Relaxed structures from a DFT study of interstitial As in Zn2SnO4 (P4122)

They can include metastable forms and reference structures, such as a clean host or a free molecule. Learned potentials proposed many of the starting structures, and made any amorphous part.

A periodic cell (AsO160Sn40Zn80, charge +3), relaxed in r2SCAN:
281
Lattice="6.133 12.266 -8.6148 6.133 12.266 8.6148 12.266 -6.133 -8.6148" pbc="T T T"
Zn 17.031 6.138 -15.08
O 18.359 7.706 -15.143
O 16.826 3.226 -13.007
O 16.836 6.087 -12.982
O 16.825 9.333 -13.007
Sn 15.336 4.717 -12.92
Zn 18.411 10.893 -12.923
O 13.827 6.098 -12.837
O 13.854 9.348 -12.829
O 19.977 9.348 -12.827
Zn 16.859 7.689 -11.852
Zn 13.646 0.031 -10.765
Sn 13.704 3.085 -10.76
O 12.327 4.597 -10.825
O 15.194 4.573 -10.85
Zn 13.643 6.141 -10.761
Sn 13.771 9.206 -10.768
Sn 19.826 9.202 -10.758
O 12.307 10.693 -10.805
O 15.185 10.735 -10.845
O 18.457 10.703 -10.82
Zn 19.775 12.277 -10.762
O 12.327 1.591 -10.708
O 15.195 1.595 -10.675
O 15.19 7.703 -10.677
O 18.451 7.703 -10.703
O 12.232 7.842 -10.712
O 18.46 13.838 -10.704
O 21.343 13.846 -10.685
Zn 10.798 9.442 -10.268
Zn 10.709 4.551 -9.695
Zn 16.836 4.584 -9.692
Zn 16.872 10.7 -9.678
O 13.841 0.081 -8.672
O 13.845 2.95 -8.692
O 13.832 6.196 -8.678
O 7.747 9.042 -8.687
O 13.845 9.07 -8.701
O 7.75 12.337 -8.688
O 19.968 12.33 -8.671
O 19.998 15.193 -8.695
Zn 12.244 -4.739 -8.629
O 10.706 0.059 -8.56
Zn 12.266 1.387 -8.614
Sn 15.333 1.465 -8.6
Zn 18.398 7.509 -8.606
Sn 15.341 7.562 -8.595
O 16.808 12.318 -8.562
O 13.728 12.403 -8.577
O 10.817 12.492 -8.625
Zn 18.426 13.642 -8.602
Sn 21.477 13.701 -8.616
Sn 15.408 13.758 -8.633
O 10.688 2.923 -8.53
O 10.699 6.14 -8.528
O 16.834 6.192 -8.545
Zn 12.282 7.436 -8.516
Sn 9.179 7.484 -8.534
O 16.814 9.063 -8.527
As 12.316 13.665 -8.487
O 16.901 15.202 -8.535
O 10.706 8.92 -8.445
Zn 13.816 -1.508 -7.526
Zn 7.698 4.548 -7.536
Zn 13.839 4.571 -7.513
Zn 13.794 10.646 -7.47
Zn 7.695 10.704 -7.544
Zn 19.945 10.712 -7.548
Zn 19.977 16.839 -7.549
O 15.467 13.856 -6.57
O 9.352 -4.554 -6.545
Sn 10.846 -3.063 -6.474
Zn 10.904 0.011 -6.468
O 9.344 1.58 -6.544
O 12.216 1.572 -6.513
O 15.48 1.596 -6.528
Sn 10.842 3.07 -6.46
O 6.084 7.713 -6.522
O 9.327 7.693 -6.487
O 12.217 7.698 -6.459
O 15.467 7.717 -6.532
O 18.342 7.703 -6.505
Sn 4.705 9.212 -6.462
Sn 16.966 9.203 -6.454
Zn 17.019 12.267 -6.455
O 9.354 13.822 -6.512
O 12.185 13.781 -6.547
O 18.341 13.821 -6.513
O 21.613 13.856 -6.548
Sn 16.991 15.334 -6.46
Zn 17.036 18.377 -6.5
O 9.344 -1.584 -6.394
O 12.209 -1.559 -6.397
O 9.338 4.554 -6.375
O 12.22 4.567 -6.392
O 15.488 4.572 -6.362
Zn 10.904 6.119 -6.418
Zn 17.031 6.137 -6.443
Sn 10.825 9.181 -6.409
O 6.086 10.71 -6.417
O 9.342 10.696 -6.37
O 12.158 10.725 -6.402
O 15.456 10.69 -6.379
O 18.333 10.705 -6.406
Zn 10.78 12.238 -6.354
Sn 10.781 15.385 -6.425
O 12.213 16.814 -6.402
O 15.484 16.813 -6.381
O 18.364 16.828 -6.411
O 21.613 16.838 -6.375
Zn 7.698 1.576 -5.406
Zn 13.829 1.573 -5.375
Zn 7.666 7.697 -5.355
Zn 13.888 13.808 -5.354
Zn 19.965 13.853 -5.396
Zn 19.976 19.946 -5.397
Zn 13.84 7.685 -5.338
Zn 7.662 13.83 -5.343
Zn 6.189 -1.39 -4.39
O 10.709 -0.056 -4.361
O 10.687 3.207 -4.391
O 16.849 3.22 -4.373
O 4.565 3.319 -4.446
O 4.56 6.113 -4.37
O 10.677 9.344 -4.357
O 16.822 9.35 -4.389
O 16.81 12.217 -4.371
O 16.821 15.449 -4.395
O 10.683 15.466 -4.381
O 16.852 18.268 -4.424
Sn 9.231 -1.44 -4.34
O 7.719 -0.076 -4.3
Sn 9.199 4.705 -4.31
Zn 12.277 4.749 -4.291
Sn 15.343 4.704 -4.291
Zn 6.132 4.807 -4.317
O 10.706 6.069 -4.346
O 16.849 6.078 -4.34
Sn 9.178 10.824 -4.276
Sn 15.325 10.832 -4.301
Zn 6.125 10.893 -4.303
Zn 12.251 10.89 -4.274
Zn 18.381 10.913 -4.309
O 10.68 12.207 -4.319
O 13.817 12.203 -4.261
O 19.936 12.24 -4.258
Sn 15.329 16.926 -4.319
Sn 9.194 16.99 -4.275
Zn 12.269 17.027 -4.299
Zn 18.428 16.983 -4.323
O 10.715 18.341 -4.35
O 13.828 -0.041 -4.236
O 7.707 3.205 -4.226
O 13.857 3.211 -4.213
O 7.694 6.077 -4.236
O 13.843 6.071 -4.233
O 7.696 9.343 -4.213
O 13.833 9.35 -4.218
O 7.691 12.209 -4.242
O 13.832 15.454 -4.234
O 19.979 15.489 -4.221
O 13.862 18.341 -4.235
Zn 4.555 1.791 -3.362
Zn 16.853 19.843 -3.416
Zn 10.746 1.568 -3.252
Zn 4.569 7.723 -3.226
Zn 10.703 7.676 -3.208
Zn 16.829 7.707 -3.234
Zn 10.699 13.83 -3.192
Zn 16.848 13.814 -3.219
Zn 10.719 19.967 -3.23
Zn 7.652 0.037 -2.261
O 6.202 1.493 -2.258
O 2.927 4.566 -2.265
O 9.065 4.559 -2.25
Sn 7.572 3.08 -2.168
O 6.172 4.541 -2.194
O 12.336 4.569 -2.201
O 15.212 4.556 -2.224
Sn 19.825 9.237 -2.175
O 6.185 10.705 -2.201
O 9.044 10.692 -2.217
O 12.326 10.705 -2.197
O 15.186 10.698 -2.233
O 18.454 10.729 -2.225
Sn 13.698 15.322 -2.152
O 9.055 16.825 -2.222
O 12.317 16.815 -2.218
O 15.186 16.826 -2.246
Zn 13.625 18.368 -2.157
O 15.36 22.908 -2.235
O 9.054 1.554 -2.075
Sn 13.71 3.069 -2.145
Zn 7.506 6.132 -2.142
Zn 13.649 6.135 -2.148
O 6.186 7.696 -2.093
O 9.052 7.717 -2.064
O 12.326 7.7 -2.092
O 15.196 7.722 -2.069
O 18.469 7.729 -2.113
Sn 7.552 9.201 -2.142
Sn 13.697 9.202 -2.146
Zn 7.499 12.265 -2.14
Zn 13.646 12.263 -2.145
O 9.047 13.846 -2.065
O 12.328 13.826 -2.1
O 15.193 13.845 -2.07
O 12.369 19.956 -2.107
Sn 13.722 21.458 -2.127
O 2.994 1.573 -2.039
O 15.35 20.097 -2.024
Zn 4.647 -0.268 -1.936
Zn 10.71 4.587 -1.09
Zn 16.847 4.574 -1.069
Zn 4.545 4.655 -1.084
Zn 10.7 10.712 -1.093
Zn 16.837 10.717 -1.085
Zn 10.703 16.851 -1.084
O 1.515 2.969 -0.097
O 7.918 3.054 -0.121
O 13.839 6.196 -0.052
O 7.71 9.072 -0.071
O 13.84 9.059 -0.076
O 7.704 15.192 -0.072
O 13.838 15.183 -0.081
O 13.813 18.428 -0.083
O 7.691 6.218 -0.048
O 16.848 6.202 0.043
Zn 6.128 7.537 0.006
Zn 12.273 7.503 -0.008
Sn 9.199 7.58 -0.001
Sn 15.335 7.57 -0.002
O 7.696 12.33 -0.04
O 10.697 12.338 0.023
O 13.827 12.332 -0.044
Zn 12.269 13.648 -0.009
Sn 9.189 13.705 0
Sn 15.338 13.693 0.002
O 10.71 18.462 0.048
Zn 12.258 19.782 0
Sn 2.993 1.539 0.057
O 4.383 3.069 0.149
O 4.567 6.224 0.079
O 10.694 6.199 0.054
O 4.566 9.082 0.098
O 10.689 9.071 0.079
O 16.823 9.065 0.075
O 10.686 15.192 0.065
O 10.711 21.327 0.079
Zn 7.712 4.628 1.092
Zn 7.678 10.711 1.066
Zn 13.842 10.708 1.056
O 6.082 7.707 2.118
O 9.343 7.734 2.077
O 12.213 7.701 2.109
Sn 10.846 9.197 2.129
Zn 10.894 12.264 2.064
O 9.368 13.828 2.09
O 12.175 13.826 2.133
Sn 10.833 15.366 2.111
Zn 10.901 18.421 2.146
Zn 4.759 6.155 2.169
Sn 4.711 9.213 2.167
O 6.1 10.705 2.239
O 9.379 10.739 2.235
O 12.199 10.722 2.2
O 9.33 16.84 2.212
O 12.214 16.849 2.192
O 3.175 4.588 2.276
Zn 7.696 7.679 3.227
Zn 7.693 13.83 3.222
O 10.704 9.344 4.216
Sn 9.179 10.823 4.268
Zn 6.128 10.891 4.328
Sn 9.174 17.032 4.272
O 7.741 9.331 4.423
O 7.721 12.214 4.4
O 7.741 15.474 4.382
O 10.708 12.173 4.554
O 6.25 10.707 6.439
Zn 7.464 12.311 6.461

A periodic cell (AsO64Sn16Zn32, charge +5), relaxed in HSE06 with forces of up to 0.23 eV/Å left:
113
Lattice="6.133 6.133 -8.6148 6.133 -6.133 -8.6148 -6.133 6.133 -8.6148" pbc="T T T"
Zn 4.784 6.14 -23.711
O 4.569 3.303 -21.669
O 4.56 6.042 -21.662
Zn 6.158 4.766 -21.577
O 7.694 3.218 -21.4
Zn 4.586 7.596 -20.612
O 2.951 4.576 -19.481
Sn 7.583 3.135 -19.378
O 6.204 4.59 -19.424
O 2.996 1.587 -19.204
O 9.006 1.627 -19.209
O 3.099 7.85 -19.212
O 6.166 1.59 -19.014
Zn 4.585 4.69 -18.343
O 1.659 3.008 -17.287
O 1.556 6.203 -17.275
O 1.615 9.047 -17.275
O 1.65 0.096 -17.248
O 10.656 0.094 -17.167
O 4.796 0.35 -17.22
O 7.489 0.299 -17.169
Zn 0.009 1.384 -17.196
Sn 9.231 1.491 -17.18
As 6.161 1.569 -17.155
O 7.507 2.877 -17.236
Zn 0.001 7.552 -17.217
Sn 3.033 1.529 -17.14
O 4.78 2.883 -17.099
O 4.558 6.157 -17.082
Sn 3.049 7.517 -17.114
Zn 1.554 4.633 -16.102
O 6.115 1.602 -15.314
O 9.329 1.645 -15.151
Zn -1.378 6.153 -15.164
O -0.048 1.617 -15.138
O 3.28 1.606 -15.127
Sn -1.423 3.104 -15.065
O -0.102 7.708 -15.082
O 3.196 7.705 -15.068
Sn -1.438 9.236 -15.113
O -0.061 10.713 -15.052
O 9.304 -1.565 -15.004
O 6.023 -1.535 -14.968
Zn 4.7 -0.015 -14.972
Sn 4.692 3.127 -14.973
O -0.081 4.618 -14.985
Zn 4.759 6.167 -14.969
O 3.221 -1.544 -14.945
O 3.208 4.556 -14.93
O 6.082 4.57 -14.919
Zn 1.525 7.709 -13.971
Zn 1.546 1.582 -13.946
Zn 7.782 1.581 -13.919
O -1.558 3.236 -13
Zn 0.062 4.752 -12.956
O 4.529 -2.895 -12.937
Sn 3.062 -1.403 -12.878
Zn 6.111 -1.364 -12.864
Sn 9.165 -1.409 -12.947
O 4.557 -0.029 -12.93
O 4.565 3.217 -12.947
Sn -3.071 4.691 -12.905
Sn 3.079 4.729 -12.866
O 4.573 6.076 -12.874
O 7.758 -2.937 -12.777
O 1.562 -0.037 -12.825
O 7.694 -0.032 -12.84
O 1.603 3.242 -12.783
O 7.748 3.212 -12.766
Zn 6.146 4.778 -12.821
O 1.569 6.096 -12.793
O -1.548 6.061 -12.581
Zn -1.818 7.904 -12.043
Zn 4.599 1.563 -11.767
O 2.912 -1.562 -10.811
O 6.207 -1.554 -10.8
O -3.023 4.517 -10.81
O 0.057 4.578 -10.75
O 2.921 4.611 -10.787
Zn 1.519 6.161 -10.767
Sn 7.584 -3.017 -10.728
Zn 1.363 0.05 -10.742
Zn 7.5 0 -10.733
O 6.256 1.584 -10.692
O -0.028 1.732 -10.684
Sn 1.506 3.088 -10.732
Sn 7.614 3.067 -10.701
O 6.275 4.58 -10.746
O 6.22 -4.513 -10.631
O 2.906 1.584 -10.644
Zn -1.474 5.853 -10.503
Zn -1.464 3.311 -10.212
Zn 4.587 -1.508 -9.686
Zn 4.62 4.579 -9.656
O 1.581 2.953 -8.68
O 1.56 0.091 -8.647
O 4.558 0.108 -8.58
Sn 3.062 1.461 -8.58
O 4.495 -3.142 -8.495
Zn 0.009 1.348 -8.476
O 4.546 2.936 -8.53
O -1.559 2.8 -8.387
Zn 1.488 4.514 -7.45
Zn -4.544 4.565 -7.521
Zn 1.539 -1.423 -7.418
O 3.227 1.579 -6.51
O -0.065 1.584 -6.408
Sn -1.454 3.066 -6.365
O 3.236 -1.503 -6.324
Zn 1.566 1.561 -5.335
O 1.617 -0.052 -4.159
Zn -1.532 1.598 -3.181
Zn 1.347 0.048 -2.101

A periodic cell (AsO64Sn16Zn32, charge +4, net moment 1 μB), relaxed in HSE06 with forces of up to 0.15 eV/Å left:
113
Lattice="6.133 6.133 -8.6148 6.133 -6.133 -8.6148 -6.133 6.133 -8.6148" pbc="T T T"
Zn 4.782 6.138 -23.712
O 4.567 3.294 -21.659
O 4.561 6.035 -21.657
Zn 6.154 4.755 -21.561
O 7.697 3.224 -21.397
Zn 4.582 7.59 -20.612
O 2.94 4.579 -19.48
Sn 7.591 3.13 -19.359
O 6.195 4.58 -19.403
O 2.994 1.6 -19.206
O 6.175 1.567 -19.193
O 9.033 1.613 -19.234
O 3.095 7.85 -19.207
Zn 4.565 4.655 -18.297
O 1.635 0.103 -17.254
O 1.586 3.001 -17.292
O 7.714 2.979 -17.266
O 1.556 6.206 -17.274
O 1.611 9.051 -17.275
O 10.667 0.103 -17.166
O 7.549 0.239 -17.181
O 4.735 0.305 -17.225
Zn 0.008 1.409 -17.197
Sn 9.251 1.517 -17.196
Zn 0 7.554 -17.216
As 6.162 1.477 -17.131
Sn 3.012 1.553 -17.135
O 4.572 2.979 -17.068
O 4.56 6.176 -17.082
Sn 3.049 7.522 -17.107
Zn 1.55 4.628 -16.105
O 6.08 1.577 -15.213
O 9.335 1.647 -15.154
Zn -1.379 6.151 -15.154
O -0.051 1.608 -15.112
O 3.246 1.593 -15.108
Sn -1.417 3.101 -15.051
O -0.099 7.708 -15.081
O 3.196 7.717 -15.066
Sn -1.44 9.233 -15.1
O 9.309 -1.57 -14.999
O 6.019 -1.528 -14.974
Zn 4.676 -0.005 -14.952
Sn 4.668 3.131 -14.991
O -0.079 4.618 -14.978
Zn 4.77 6.161 -14.978
O -0.06 10.709 -15.048
O 3.215 -1.545 -14.94
O 3.19 4.571 -14.922
O 6.084 4.559 -14.943
Zn 1.53 7.716 -13.964
Zn 1.546 1.576 -13.935
Zn 7.757 1.582 -13.935
O -1.563 3.231 -12.989
O 4.561 3.22 -12.954
Zn 0.054 4.763 -12.95
O 4.531 -2.894 -12.944
Sn 3.057 -1.406 -12.872
Zn 6.116 -1.359 -12.869
Sn 9.166 -1.416 -12.943
O 4.553 -0.035 -12.915
Sn -3.069 4.703 -12.91
Sn 3.081 4.727 -12.871
O 4.58 6.072 -12.889
O 7.742 -2.928 -12.793
O 1.553 -0.041 -12.809
O 7.702 -0.03 -12.838
O 1.597 3.243 -12.778
O 7.749 3.215 -12.768
Zn 6.148 4.765 -12.841
O 1.575 6.09 -12.814
O -1.551 6.061 -12.585
Zn -1.632 7.931 -11.919
Zn 4.598 1.569 -11.775
O 2.922 -1.554 -10.817
O 6.207 -1.555 -10.806
O -3.034 4.509 -10.814
O 0.051 4.571 -10.751
O 2.922 4.612 -10.794
O 6.269 4.577 -10.751
Zn 1.522 6.178 -10.791
O 6.218 -4.519 -10.658
Sn 7.583 -3.025 -10.745
Zn 1.355 0.039 -10.73
Zn 7.502 -0.005 -10.734
O 6.255 1.584 -10.694
O -0.031 1.733 -10.684
Sn 1.505 3.09 -10.729
Sn 7.612 3.07 -10.706
O 2.911 1.59 -10.645
Zn -1.499 5.832 -10.503
Zn -1.462 3.302 -10.219
Zn 4.59 -1.514 -9.685
Zn 4.617 4.591 -9.654
O 1.58 2.955 -8.678
O 1.561 0.103 -8.646
O 4.56 0.109 -8.578
Sn 3.064 1.465 -8.584
O 4.561 -3.148 -8.49
Zn 0.011 1.351 -8.471
O 4.55 2.941 -8.526
O -1.563 2.81 -8.389
Zn 1.559 -1.463 -7.459
Zn 1.496 4.53 -7.457
Zn -4.545 4.58 -7.524
O 3.229 1.579 -6.517
O -0.062 1.589 -6.406
Sn -1.451 3.071 -6.369
O 3.25 -1.501 -6.325
Zn 1.579 1.56 -5.33
O 1.604 -0.057 -4.165
Zn -1.533 1.592 -3.195
Zn 1.345 0.05 -2.107

A periodic cell (AsO64Sn16Zn32, charge +3), relaxed in HSE06:
113
Lattice="6.133 6.133 -8.6148 6.133 -6.133 -8.6148 -6.133 6.133 -8.6148" pbc="T T T"
Zn 4.759 6.131 -23.807
O 4.509 6.049 -21.797
Zn 6.19 4.771 -21.688
O 4.598 3.243 -21.63
O 7.675 3.257 -21.414
Zn 3.699 7.704 -21.101
O 2.925 4.546 -19.536
Sn 7.597 3.088 -19.374
O 2.944 1.616 -19.279
O 9.041 1.615 -19.292
O 6.178 1.677 -19.327
O 6.081 4.819 -19.349
As 5.15 6.416 -19.329
O 2.864 7.767 -19.299
Zn 4.334 4.221 -18.271
O 4.676 6.246 -17.565
O 1.532 0.074 -17.298
O 7.686 0.114 -17.29
O 1.624 2.965 -17.336
O 7.699 2.994 -17.343
O 1.668 6.209 -17.284
O 1.608 9.087 -17.312
O 4.533 0.046 -17.176
O 10.669 0.115 -17.202
Sn 3.026 1.397 -17.205
Zn 6.104 1.362 -17.236
Sn 9.178 1.482 -17.233
Zn 0.058 7.515 -17.214
Sn 3.068 7.642 -17.224
O 4.549 2.837 -17.079
Zn 1.563 4.588 -16.136
O -0.074 1.603 -15.151
O 9.312 1.644 -15.176
O 3.273 7.661 -15.184
Zn 4.726 -0.002 -15.087
O 3.176 1.59 -15.147
O 6.014 1.573 -15.144
Sn -1.425 3.113 -15.12
O -0.02 7.719 -15.123
Sn -1.391 9.206 -15.079
O -0.044 10.711 -15.072
O 6.068 -1.561 -15.009
Sn 4.668 3.07 -15.038
O -0.04 4.575 -15.002
O 3.23 4.593 -14.976
O 6.029 4.59 -15.037
Zn -1.336 6.148 -15.043
Zn 4.758 6.167 -14.904
Zn 7.604 1.569 -14.093
Zn 1.522 1.573 -13.987
Zn 1.567 7.674 -13.978
O -1.606 3.213 -13.058
O 4.522 -2.931 -13.013
Sn 9.179 -1.495 -13.013
Sn 3.082 -1.436 -12.95
O 4.565 -0.065 -12.97
O 4.562 3.233 -12.999
Zn 6.144 -1.348 -12.922
O 7.787 -0.016 -12.879
Sn -3.058 4.722 -12.93
Zn 0.01 4.723 -12.896
Sn 3.064 4.709 -12.9
Zn 6.128 4.764 -12.91
O -1.543 6.058 -12.949
O 4.554 6.073 -12.907
O 7.704 -2.929 -12.843
O 1.585 -0.061 -12.814
O 7.803 3.142 -12.824
O 1.602 3.199 -12.771
O 1.571 6.071 -12.844
Zn 4.642 1.578 -11.866
Zn -1.565 7.693 -11.865
O 2.957 -1.596 -10.862
O -3.209 4.563 -10.867
Sn 7.563 -3.07 -10.779
O 6.224 -1.552 -10.844
Zn 7.496 0.017 -10.761
Sn 7.54 3.112 -10.755
O 0.094 4.532 -10.789
O 2.961 4.606 -10.84
O 6.199 4.59 -10.839
Zn 1.366 6.177 -10.772
O 6.206 -4.549 -10.715
Zn 1.851 0.039 -10.72
O 6.213 1.589 -10.701
Sn 1.539 3.14 -10.718
O 3.029 1.665 -10.641
O 0.304 1.45 -10.527
Zn 4.644 -1.54 -9.668
Zn -1.565 4.568 -9.706
Zn 4.601 4.612 -9.679
O 1.654 2.959 -8.678
Zn 6.122 -4.716 -8.63
O 1.686 0.105 -8.621
O 4.636 0.082 -8.556
Sn 3.179 1.476 -8.568
O 4.546 -3.181 -8.546
O -1.521 2.887 -8.51
O 4.616 2.955 -8.514
Zn 0.238 1.495 -8.361
Zn -4.563 4.597 -7.567
Zn 1.569 -1.528 -7.505
Zn 1.556 4.632 -7.54
O 3.261 1.593 -6.519
O 3.224 -1.542 -6.373
O -0.067 1.564 -6.435
Sn -1.426 3.085 -6.441
O -2.934 4.53 -6.378
O 3.201 4.498 -6.428
Zn 1.615 1.549 -5.352
O 1.566 -0.08 -4.261
Zn -1.559 1.576 -3.195
Zn 1.394 0.019 -2.165

A periodic cell (AsO64Sn16Zn32, charge +2, net moment 1 μB), relaxed in HSE06:
113
Lattice="6.133 6.133 -8.6148 6.133 -6.133 -8.6148 -6.133 6.133 -8.6148" pbc="T T T"
Zn 4.838 6.13 -23.763
O 6.099 4.564 -23.636
O 4.6 3.201 -21.629
Zn 6.307 4.59 -21.602
O 4.748 6.001 -21.556
Sn 3.109 4.632 -21.544
O 7.803 3.175 -21.432
Zn 3.317 7.958 -21.107
As 4.922 6.706 -19.821
O 2.968 4.554 -19.493
Sn 7.636 3.03 -19.371
O 6.301 4.544 -19.426
O 2.938 1.608 -19.3
O 6.237 1.564 -19.328
O 9.096 1.566 -19.272
O 2.696 7.766 -19.192
Zn 4.619 4.549 -18.256
O 1.567 0.098 -17.283
O 7.728 0.075 -17.261
Zn 6.123 1.368 -17.267
O 7.747 2.924 -17.305
O 1.597 2.958 -17.324
O 4.548 0.069 -17.21
O 10.717 0.099 -17.176
Zn 0.019 1.433 -17.237
Sn 9.216 1.446 -17.213
Sn 3.067 1.451 -17.237
O 1.576 6.222 -17.232
Zn 0.005 7.522 -17.194
Sn 3.034 7.616 -17.155
O 1.556 9.119 -17.25
O 4.548 2.938 -17.141
O 4.573 6.254 -17.138
Zn 1.56 4.586 -16.136
O 3.197 1.597 -15.178
O 5.996 1.568 -15.196
Zn 4.717 -0.009 -15.112
O -0.067 1.597 -15.116
O 9.362 1.595 -15.122
Sn -1.418 3.115 -15.098
Sn 4.664 3.088 -15.085
Zn -1.359 6.152 -15.05
O -0.054 7.715 -15.108
O 3.223 7.753 -15.128
Sn -1.406 9.207 -15.082
O 3.255 -1.569 -14.985
O 6.108 -1.55 -15.012
O 9.396 -1.542 -14.967
O -0.053 4.585 -15.001
O 3.204 4.571 -14.981
O 6.064 4.555 -15.012
Zn 4.733 6.149 -15.049
Zn 7.566 1.532 -14.185
Zn 1.561 1.536 -13.984
Zn 1.572 7.663 -13.98
O -1.625 3.267 -13.057
O 4.611 -2.918 -13.017
O 4.635 -0.058 -12.98
O 4.565 3.229 -13.024
O -1.56 6.086 -12.954
O 4.535 6.091 -12.976
Sn 3.157 -1.449 -12.922
Zn 6.188 -1.357 -12.932
O 1.652 -0.11 -12.867
O 7.932 0.064 -12.864
Zn 0 4.742 -12.896
Sn 3.064 4.706 -12.926
Zn 6.09 4.81 -12.936
O 7.726 -2.889 -12.836
O 7.836 3.092 -12.795
O 1.614 3.191 -12.815
O 1.564 6.051 -12.849
Zn 4.588 1.578 -11.869
Zn -1.527 7.693 -11.821
O 3.025 -1.623 -10.857
O -3.244 4.567 -10.868
O 2.947 4.567 -10.857
O 6.158 4.641 -10.854
Sn 7.597 -3.036 -10.759
O 6.247 -1.524 -10.84
O 0.282 1.414 -10.808
Sn 1.514 3.083 -10.771
O 0.085 4.502 -10.808
Zn 1.394 6.117 -10.754
O 6.223 -4.514 -10.722
Zn 1.682 -0.099 -10.715
Zn 7.461 0.048 -10.709
O 2.975 1.596 -10.652
O 6.136 1.627 -10.676
Sn 7.461 3.156 -10.676
Zn 4.642 -1.538 -9.667
Zn -1.571 4.564 -9.71
Zn 4.561 4.614 -9.678
O 1.571 2.906 -8.717
O 1.617 0.076 -8.643
Sn 3.105 1.456 -8.586
O 4.563 -3.19 -8.518
O 4.581 0.081 -8.539
Zn 0.079 1.366 -8.47
O -1.56 2.912 -8.527
O 4.546 2.967 -8.51
Zn 1.565 -1.559 -7.523
Zn -4.535 4.631 -7.519
Zn 1.583 4.581 -7.541
O -0.052 1.581 -6.466
O 3.216 1.623 -6.535
Sn -1.4 3.086 -6.458
O 3.203 -1.545 -6.373
Zn 1.577 1.579 -5.369
Sn 3.055 -1.364 -4.317
O 1.54 -0.059 -4.263
Zn -1.535 1.573 -3.226
Zn 1.394 0.051 -2.152

A periodic cell (AsO64Sn16Zn32, charge +1), relaxed in HSE06 with forces of up to 0.16 eV/Å left:
113
Lattice="6.133 6.133 -8.6148 6.133 -6.133 -8.6148 -6.133 6.133 -8.6148" pbc="T T T"
Zn 4.863 6.136 -23.702
Zn 6.305 4.513 -21.589
Sn 3.095 4.589 -21.559
O 4.793 5.803 -21.634
O 7.817 3.15 -21.426
Zn 3.497 8.205 -21.035
As 4.81 6.735 -19.964
O 2.934 4.512 -19.504
Sn 7.667 3.002 -19.356
O 6.335 4.477 -19.416
O 6.258 1.539 -19.307
O 2.936 1.593 -19.288
O 9.12 1.543 -19.243
O 2.665 7.754 -19.115
Zn 4.631 4.651 -18.321
O 1.59 0.109 -17.267
O 1.595 2.944 -17.32
O 7.766 2.905 -17.287
O 4.565 0.084 -17.197
O 7.742 0.07 -17.237
Zn 0.029 1.42 -17.214
Zn 6.143 1.382 -17.241
Sn 9.234 1.434 -17.173
Sn 3.089 1.475 -17.231
O 1.555 6.212 -17.223
O 1.533 9.134 -17.236
O 10.73 0.083 -17.145
O 4.562 2.972 -17.145
O 4.541 6.245 -17.065
Sn 3.012 7.608 -17.128
Zn 1.586 4.581 -16.151
O 3.22 1.602 -15.172
O 6.04 1.579 -15.158
Zn 4.736 0.003 -15.098
O -0.057 1.622 -15.102
O 9.398 1.618 -15.09
Sn 4.689 3.093 -15.087
Sn -1.399 3.159 -15.119
O -0.036 4.629 -15.056
Zn -1.362 6.17 -15.085
O -0.057 7.718 -15.133
O 3.207 7.767 -15.108
Sn -1.423 9.202 -15.099
O 3.255 -1.559 -14.976
O 6.096 -1.553 -15.025
O 9.365 -1.582 -14.987
O 3.21 4.558 -14.968
O 6.086 4.557 -14.983
Zn 4.744 6.149 -15.036
O -0.03 10.668 -15.043
Zn 7.62 1.489 -14.104
Zn 1.576 1.531 -13.981
Zn 1.554 7.663 -13.988
O -1.536 3.489 -13.11
O 4.611 -2.92 -13.015
O 4.624 -0.058 -12.977
O 4.58 3.232 -13.02
O 4.528 6.088 -12.967
O -1.566 6.175 -12.979
O -1.566 9.266 -13.038
Sn 3.15 -1.45 -12.915
Zn 6.189 -1.358 -12.932
O 1.641 -0.12 -12.874
O 7.837 -0.053 -12.881
Sn 3.064 4.69 -12.921
Zn 0.003 4.825 -12.912
Zn 6.082 4.811 -12.916
O 7.709 -2.936 -12.834
O 7.922 3.088 -12.774
O 1.613 3.189 -12.827
O 1.579 6.057 -12.844
Zn 4.575 1.574 -11.865
Zn -1.515 7.719 -11.787
O 3.023 -1.625 -10.857
O 2.935 4.548 -10.856
O -3.231 4.583 -10.881
Sn 7.581 -3.054 -10.758
O 6.236 -1.539 -10.827
O 0.222 1.418 -10.776
Sn 1.469 3.057 -10.792
O 0.081 4.522 -10.802
O 6.164 4.637 -10.848
O 6.213 -4.536 -10.704
Zn 1.587 -0.116 -10.731
Zn 7.487 0.033 -10.732
O 2.945 1.58 -10.677
O 6.14 1.626 -10.698
Sn 7.477 3.152 -10.664
Zn 1.412 6.096 -10.724
Zn 4.635 -1.536 -9.678
Zn -1.569 4.574 -9.697
Zn 4.552 4.604 -9.67
O 1.589 0.065 -8.655
O 1.551 2.899 -8.736
O 4.561 0.089 -8.569
Sn 3.071 1.449 -8.618
Zn 6.126 1.382 -8.61
O 4.57 -3.193 -8.523
Zn 0.025 1.351 -8.536
O -1.587 2.924 -8.521
O 4.53 2.95 -8.529
Zn 1.56 -1.561 -7.533
Zn -4.532 4.631 -7.512
Zn 1.573 4.553 -7.547
O 3.201 1.606 -6.57
O -0.061 1.584 -6.492
Sn -1.409 3.088 -6.462
O 3.194 -1.509 -6.398
Zn 1.565 1.589 -5.403
Sn 3.058 -1.273 -4.343
O 1.511 -0.034 -4.261
Zn -1.533 1.574 -3.224
Zn 1.4 0.044 -2.127
